Relaxed structures from a DFT study of interstitial Al at the C core of the Lomer edge dislocation in SiC (F-43m)

They can include metastable forms and reference structures, such as a clean host or a free molecule. Learned potentials proposed many of the starting structures, and made any amorphous part.

The defect in the dipole's cell (AlC280Si280, charge +1), relaxed in r2SCAN:
561
Lattice="15.3561 -15.482 -1.5404 15.3562 15.482 1.5401 0 0 12.3218" pbc="T T T"
Si 15.388 -13.789 0.013
C 17.014 -12.71 0.003
C 13.998 -12.603 0.02
Si 15.756 -9.393 0.003
Si 18.828 -9.446 -0.002
Si 12.738 -9.328 0.004
Si 9.728 -9.222 0.004
C 20.42 -8.362 -0.005
C 14.273 -8.275 0.002
C 17.312 -8.308 0
C 8.187 -8.213 0.003
C 11.267 -8.223 0.003
Si 6.653 -5.174 0.003
Si 9.721 -5.174 0.003
Si 12.719 -5.084 0.002
Si 15.701 -5.002 0
Si 18.767 -4.972 -0.005
Si 21.877 -4.983 -0.012
Si 25.07 -4.891 0.009
C 8.187 -4.186 0.002
C 5.186 -4.068 0.002
C 11.187 -4.069 0.002
C 14.14 -3.915 0.001
C 17.17 -3.871 -0.001
C 23.401 -3.882 0.023
C 20.263 -3.817 -0.004
C 26.758 -3.777 0.013
Si 7.05 -1.047 0.001
Si 9.339 -1.047 0.001
Si 4.22 -0.677 0.001
Si 12.179 -0.679 0
Si 1.219 -0.573 0.002
Si 15.21 -0.582 0
Si 18.276 -0.514 -0.001
Si 28.952 -0.482 0.004
Si 21.37 -0.371 -0.003
Si 24.285 -1.05 0.247
Si 23.064 -2.685 1.425
C 25.795 -1.179 1.435
C 15.121 -14.886 1.542
Si 17.148 -11.622 1.546
C 18.771 -10.559 1.542
C 15.688 -10.477 1.549
C 12.684 -10.384 1.545
Si 8.186 -7.198 1.544
Si 11.265 -7.2 1.544
Si 14.275 -7.207 1.543
Si 17.308 -7.202 1.542
Si 20.402 -7.23 1.546
Si 23.528 -7.212 1.539
C 6.642 -6.19 1.543
C 9.729 -6.19 1.543
C 12.766 -6.131 1.543
C 15.769 -6.093 1.542
C 18.838 -6.089 1.541
C 21.936 -6.078 1.549
Si 8.19 -3.183 1.542
Si 5.267 -3.026 1.543
Si 11.115 -3.026 1.542
Si 14.009 -2.829 1.541
Si 17.024 -2.769 1.539
Si 20.083 -2.697 1.542
Si 26.976 -2.626 1.518
C 6.781 -2.054 1.542
C 9.601 -2.055 1.542
C 3.959 -1.758 1.541
C 12.426 -1.761 1.541
C 15.419 -1.671 1.54
C 18.46 -1.613 1.537
C 28.661 -1.576 1.537
C 21.519 -1.505 1.547
Si 6.261 1.439 1.541
Si 10.133 1.436 1.54
Si 3.092 1.608 1.543
Si 13.309 1.6 1.541
Si 16.39 1.666 1.542
Si 19.403 1.762 1.548
C 8.192 2.412 1.539
C 4.806 2.66 1.54
C 11.585 2.659 1.54
C 14.745 2.76 1.541
C 17.795 2.83 1.544
C 20.696 3.028 1.546
C 26.404 3.024 1.543
C 23.555 3.283 1.538
Si 6.62 5.947 1.537
Si 9.75 5.952 1.538
Si 12.898 6.046 1.54
Si 15.979 6.084 1.542
Si 18.993 6.151 1.543
Si 22.003 6.257 1.543
C 8.181 7.115 1.536
C 11.295 7.139 1.538
C 14.415 7.181 1.541
C 17.456 7.209 1.542
C 20.464 7.258 1.542
Si 19.008 10.399 1.542
Si 12.921 10.534 1.544
Si 16.016 10.487 1.542
C 14.542 11.625 1.544
C 17.585 11.571 1.542
Si 14.113 -11.536 1.561
Si 27.777 1.854 1.597
Si 22.247 2.064 1.562
Si 24.845 2.052 1.582
Si 25.113 -4.842 3.042
C 23.492 -3.642 3.034
Si 15.348 -13.807 3.088
C 16.991 -12.719 3.083
C 13.949 -12.635 3.092
Si 15.755 -9.392 3.088
Si 18.827 -9.447 3.085
Si 12.736 -9.326 3.086
Si 9.726 -9.224 3.086
C 20.42 -8.364 3.085
C 14.272 -8.274 3.084
C 17.312 -8.306 3.085
C 8.186 -8.213 3.084
C 11.265 -8.223 3.084
Si 6.653 -5.174 3.084
Si 9.721 -5.174 3.084
Si 12.722 -5.083 3.083
Si 15.707 -5 3.082
Si 18.78 -4.968 3.083
Si 21.907 -4.899 3.068
C 8.187 -4.186 3.083
C 5.186 -4.068 3.083
C 11.188 -4.069 3.083
C 14.145 -3.914 3.082
C 17.182 -3.868 3.08
C 20.281 -3.807 3.081
C 26.765 -3.748 3.059
Si 7.046 -1.045 3.082
Si 9.338 -1.045 3.082
Si 4.204 -0.677 3.082
Si 12.184 -0.679 3.081
Si 1.172 -0.575 3.083
Si 15.222 -0.584 3.082
Si 18.308 -0.517 3.082
Si 28.812 -0.49 3.091
Si 21.476 -0.378 3.09
Si 25.681 -0.287 3.092
C 5.916 0.379 3.08
C 10.47 0.377 3.081
C 2.832 0.522 3.081
C 13.559 0.516 3.081
C 16.637 0.577 3.081
C 19.726 0.668 3.082
C 27.424 0.726 3.102
C 22.724 1.021 3.078
C 24.383 1.042 3.099
Si 8.191 3.582 3.08
Si 4.922 3.765 3.081
Si 11.461 3.765 3.08
Si 14.596 3.853 3.082
Si 17.644 3.916 3.084
Si 20.604 4.085 3.086
Si 26.485 4.092 3.091
Si 23.547 4.265 3.085
C 6.601 4.788 3.079
C 9.777 4.791 3.079
C 12.964 4.927 3.08
C 16.059 4.993 3.083
C 19.051 5.095 3.083
C 22.016 5.245 3.081
C 25.074 5.249 3.083
Si 11.294 8.285 3.081
Si 14.409 8.291 3.082
Si 17.449 8.278 3.083
Si 20.462 8.281 3.083
C 9.736 9.447 3.08
C 12.868 9.414 3.082
C 15.952 9.396 3.083
C 18.96 9.352 3.083
Si 14.718 12.727 3.084
Si 17.731 12.656 3.083
C 16.33 13.823 3.08
C 15.09 -14.899 4.623
Si 14.094 -11.553 4.626
Si 17.137 -11.628 4.623
C 18.765 -10.564 4.621
C 15.677 -10.485 4.624
C 12.68 -10.383 4.626
Si 8.186 -7.199 4.625
Si 11.265 -7.2 4.625
Si 14.279 -7.204 4.624
Si 17.317 -7.197 4.623
Si 20.422 -7.207 4.616
Si 23.543 -7.192 4.609
C 6.643 -6.191 4.624
C 9.729 -6.19 4.624
C 12.768 -6.13 4.624
C 15.776 -6.091 4.623
C 18.852 -6.082 4.623
C 21.976 -6.029 4.611
Si 8.189 -3.182 4.623
Si 5.258 -3.024 4.623
Si 11.119 -3.025 4.623
Si 14.026 -2.828 4.622
Si 17.072 -2.765 4.62
Si 20.223 -2.676 4.62
Si 26.856 -2.651 4.616
Si 23.523 -2.508 4.586
C 6.775 -2.054 4.622
C 9.602 -2.054 4.623
C 3.943 -1.76 4.621
C 12.436 -1.762 4.621
C 15.447 -1.673 4.621
C 18.534 -1.616 4.619
C 28.56 -1.598 4.619
C 21.739 -1.484 4.618
C 25.356 -1.458 4.592
Si 6.251 1.436 4.621
Si 10.134 1.436 4.621
Si 3.072 1.602 4.623
Si 13.314 1.599 4.621
Si 16.399 1.662 4.623
Si 19.419 1.753 4.625
Si 27.696 1.784 4.645
Si 22.253 2.058 4.624
Si 24.84 2.072 4.639
C 8.191 2.411 4.62
C 4.795 2.657 4.621
C 11.587 2.658 4.62
C 14.75 2.759 4.621
C 17.802 2.826 4.623
C 20.7 3.026 4.622
C 26.395 3.037 4.63
C 23.543 3.297 4.623
Si 6.621 5.947 4.62
Si 9.752 5.952 4.619
Si 12.899 6.045 4.621
Si 15.979 6.085 4.623
Si 18.992 6.152 4.624
Si 22.003 6.255 4.624
C 8.184 7.116 4.619
C 11.297 7.139 4.619
C 14.415 7.182 4.622
C 17.456 7.21 4.623
C 20.464 7.257 4.623
Si 19.007 10.399 4.624
Si 12.922 10.548 4.615
Si 16.015 10.489 4.623
C 14.54 11.628 4.621
C 17.584 11.571 4.623
Si 21.957 -4.871 6.147
Si 25.122 -4.858 6.148
C 23.542 -3.667 6.123
C 9.737 9.482 6.139
Si 15.341 -13.811 6.16
C 16.987 -12.722 6.161
C 13.939 -12.643 6.16
Si 15.758 -9.39 6.158
Si 18.831 -9.443 6.156
Si 12.736 -9.326 6.164
Si 9.725 -9.225 6.168
C 20.43 -8.355 6.152
C 14.274 -8.273 6.163
C 17.316 -8.304 6.159
C 8.185 -8.214 6.167
C 11.264 -8.223 6.166
Si 6.651 -5.173 6.164
Si 9.723 -5.172 6.164
Si 12.727 -5.082 6.163
Si 15.719 -4.996 6.162
Si 18.806 -4.954 6.16
C 8.187 -4.186 6.163
C 5.183 -4.067 6.163
C 11.191 -4.068 6.163
C 14.153 -3.914 6.162
C 17.2 -3.866 6.161
C 20.322 -3.794 6.158
C 26.759 -3.772 6.161
Si 7.042 -1.045 6.162
Si 9.338 -1.044 6.162
Si 4.192 -0.679 6.162
Si 12.189 -0.68 6.161
Si 1.148 -0.579 6.163
Si 15.233 -0.586 6.161
Si 18.333 -0.52 6.162
Si 28.76 -0.508 6.165
Si 21.529 -0.375 6.166
Si 25.558 -0.364 6.168
C 5.909 0.377 6.161
C 10.472 0.376 6.161
C 2.816 0.517 6.162
C 13.565 0.514 6.161
C 16.648 0.574 6.161
C 19.744 0.666 6.162
C 27.352 0.68 6.167
C 22.724 1.047 6.166
C 24.364 1.052 6.172
Si 8.191 3.582 6.159
Si 4.918 3.763 6.16
Si 11.462 3.765 6.16
Si 14.597 3.853 6.161
Si 17.645 3.915 6.162
Si 20.605 4.083 6.163
Si 26.482 4.093 6.168
Si 23.541 4.266 6.167
C 6.601 4.787 6.159
C 9.778 4.79 6.158
C 12.965 4.927 6.16
C 16.059 4.993 6.162
C 19.052 5.094 6.163
C 22.013 5.248 6.166
C 25.07 5.25 6.167
Si 11.294 8.298 6.152
Si 14.407 8.296 6.16
Si 17.448 8.279 6.163
Si 20.463 8.279 6.165
C 12.866 9.424 6.157
C 15.95 9.398 6.163
C 18.96 9.352 6.164
Si 14.66 12.728 6.163
Si 17.708 12.658 6.162
C 16.289 13.817 6.161
C 15.106 -14.892 7.705
Si 17.147 -11.623 7.694
Si 14.113 -11.535 7.684
C 18.772 -10.56 7.695
C 15.688 -10.477 7.693
C 12.681 -10.386 7.705
Si 8.186 -7.197 7.705
Si 11.267 -7.199 7.704
Si 14.281 -7.204 7.702
Si 17.319 -7.196 7.698
Si 20.425 -7.21 7.688
Si 23.544 -7.199 7.69
C 6.642 -6.189 7.704
C 9.73 -6.19 7.704
C 12.77 -6.13 7.703
C 15.778 -6.091 7.701
C 18.856 -6.08 7.697
C 21.972 -6.045 7.676
Si 8.188 -3.182 7.703
Si 5.257 -3.024 7.703
Si 11.12 -3.024 7.703
Si 14.027 -2.828 7.702
Si 17.075 -2.765 7.701
Si 20.23 -2.674 7.701
Si 26.85 -2.656 7.711
Si 23.526 -2.551 7.695
C 6.775 -2.054 7.702
C 9.602 -2.054 7.702
C 3.941 -1.76 7.703
C 12.437 -1.762 7.702
C 15.448 -1.674 7.702
C 18.536 -1.615 7.702
C 28.553 -1.601 7.708
C 21.743 -1.486 7.706
C 25.34 -1.474 7.732
Si 6.249 1.436 7.7
Si 10.134 1.436 7.7
Si 3.069 1.601 7.701
Si 13.314 1.599 7.7
Si 16.398 1.662 7.7
Si 19.415 1.756 7.698
Si 27.679 1.77 7.696
Si 22.249 2.064 7.705
Si 24.836 2.07 7.706
C 8.191 2.411 7.699
C 4.794 2.656 7.7
C 11.587 2.658 7.7
C 14.749 2.759 7.701
C 17.8 2.828 7.7
C 20.696 3.03 7.704
C 26.391 3.035 7.708
C 23.542 3.298 7.712
Si 6.626 5.952 7.694
Si 9.753 5.957 7.695
Si 12.898 6.049 7.698
Si 15.978 6.086 7.702
Si 18.992 6.151 7.703
Si 22.004 6.252 7.709
C 8.189 7.124 7.691
C 11.297 7.145 7.694
C 14.414 7.185 7.701
C 17.456 7.21 7.703
C 20.465 7.256 7.707
Si 19.003 10.401 7.703
Si 12.918 10.546 7.702
Si 16.009 10.492 7.703
C 14.53 11.628 7.703
C 17.578 11.572 7.703
Si 15.385 -13.791 9.23
C 17.012 -12.711 9.238
C 13.998 -12.6 9.221
Si 15.757 -9.392 9.237
Si 18.83 -9.445 9.233
Si 12.738 -9.327 9.243
Si 9.728 -9.222 9.248
C 20.423 -8.363 9.227
C 14.274 -8.275 9.242
C 17.314 -8.307 9.237
C 8.187 -8.213 9.246
C 11.267 -8.223 9.245
Si 6.652 -5.173 9.244
Si 9.722 -5.172 9.244
Si 12.725 -5.082 9.243
Si 15.714 -4.999 9.241
Si 18.796 -4.96 9.238
Si 21.94 -4.906 9.212
Si 25.102 -4.866 9.236
C 8.187 -4.186 9.243
C 5.184 -4.067 9.243
C 11.19 -4.068 9.243
C 14.149 -3.914 9.242
C 17.191 -3.868 9.241
C 20.306 -3.801 9.239
C 23.518 -3.749 9.162
Si 7.044 -1.046 9.242
Si 9.337 -1.045 9.242
Si 4.198 -0.678 9.242
Si 12.185 -0.68 9.241
Si 1.161 -0.577 9.242
Si 15.224 -0.584 9.241
Si 18.314 -0.516 9.239
Si 28.786 -0.5 9.241
Si 21.479 -0.365 9.239
C 5.913 0.378 9.242
C 10.47 0.377 9.241
C 2.825 0.52 9.243
C 13.56 0.516 9.241
C 16.638 0.577 9.241
C 19.722 0.677 9.236
C 27.386 0.701 9.246
C 22.713 1.037 9.249
C 24.359 1.04 9.248
Si 8.192 3.583 9.237
Si 4.923 3.765 9.237
Si 11.461 3.767 9.239
Si 14.595 3.854 9.24
Si 17.643 3.917 9.24
Si 20.603 4.083 9.244
Si 26.481 4.089 9.244
C 6.604 4.789 9.235
C 9.778 4.793 9.236
C 12.963 4.93 9.239
C 16.058 4.994 9.241
C 19.051 5.094 9.244
Si 11.295 8.292 9.236
Si 14.406 8.296 9.243
Si 17.447 8.279 9.243
Si 20.462 8.281 9.245
C 12.866 9.423 9.244
C 15.949 9.399 9.243
C 18.959 9.353 9.243
C 9.748 9.46 9.23
Si 14.656 12.728 9.244
Si 17.705 12.658 9.243
C 16.286 13.816 9.244
C 26.753 -3.76 9.262
Si 25.598 -0.331 9.26
Si 23.548 4.257 9.256
C 22.018 5.24 9.254
C 25.072 5.247 9.252
Si 27.779 1.857 10.724
C 15.19 -14.868 10.783
Si 17.153 -11.62 10.78
Si 14.116 -11.535 10.782
C 18.774 -10.558 10.778
C 15.691 -10.478 10.781
C 12.685 -10.387 10.784
Si 8.186 -7.197 10.785
Si 11.266 -7.199 10.784
Si 14.277 -7.207 10.782
Si 17.31 -7.202 10.778
Si 20.408 -7.227 10.765
Si 23.529 -7.21 10.772
C 6.642 -6.189 10.784
C 9.73 -6.19 10.784
C 12.768 -6.131 10.783
C 15.771 -6.093 10.78
C 18.842 -6.09 10.775
C 21.943 -6.077 10.751
Si 8.189 -3.183 10.783
Si 5.263 -3.025 10.783
Si 11.116 -3.025 10.783
Si 14.014 -2.828 10.782
Si 17.04 -2.767 10.781
Si 20.141 -2.677 10.78
Al 23.192 -2.678 10.781
Si 26.919 -2.654 10.819
C 6.778 -2.054 10.783
C 9.601 -2.055 10.782
C 3.953 -1.759 10.784
C 12.429 -1.761 10.782
C 15.427 -1.671 10.782
C 18.482 -1.612 10.783
C 28.615 -1.581 10.798
C 21.562 -1.437 10.785
Si 6.26 1.438 10.78
Si 10.132 1.437 10.78
Si 3.091 1.607 10.779
Si 13.309 1.601 10.78
Si 16.389 1.666 10.779
Si 19.402 1.761 10.776
Si 24.845 2.033 10.775
Si 22.243 2.059 10.776
C 8.192 2.412 10.779
C 4.805 2.66 10.779
C 11.585 2.66 10.78
C 14.745 2.761 10.781
C 17.794 2.83 10.781
C 20.695 3.027 10.787
C 26.399 3.02 10.792
C 23.558 3.271 10.81
Si 6.623 5.948 10.774
Si 9.752 5.954 10.776
Si 12.897 6.047 10.78
Si 15.978 6.085 10.782
Si 18.992 6.151 10.784
Si 22.003 6.256 10.788
C 8.185 7.116 10.771
C 11.296 7.142 10.778
C 14.415 7.182 10.782
C 17.456 7.209 10.783
C 20.464 7.258 10.785
Si 19.004 10.401 10.783
Si 12.916 10.546 10.789
Si 16.011 10.49 10.783
C 14.533 11.628 10.786
C 17.58 11.572 10.783
C 25.6 -1.28 10.939
Si 26.247 -0.146 12.297
C 5.926 0.38 12.322
C 10.468 0.378 12.322
C 2.856 0.526 12.322
C 13.553 0.518 12.322
C 16.622 0.581 12.322
C 19.685 0.683 12.328
C 27.681 0.88 12.309
C 22.638 1.036 12.337
Si 8.192 3.583 12.319
Si 4.925 3.766 12.319
Si 11.461 3.766 12.32
Si 14.595 3.854 12.322
Si 17.644 3.917 12.323
Si 20.605 4.083 12.326
Si 26.487 4.089 12.327
Si 23.548 4.266 12.331
C 6.603 4.789 12.317
C 9.777 4.792 12.318
C 12.963 4.928 12.321
C 16.058 4.993 12.323
C 19.052 5.094 12.325
C 22.017 5.244 12.327
C 25.076 5.248 12.327
Si 11.289 8.29 12.32
Si 14.407 8.292 12.323
Si 17.448 8.278 12.323
Si 20.462 8.282 12.324
C 12.866 9.415 12.324
C 15.95 9.396 12.323
C 18.959 9.353 12.323
C 9.729 9.457 12.317
Si 14.692 12.725 12.326
Si 17.721 12.656 12.323
C 16.312 13.821 12.327
C 24.381 0.942 12.369
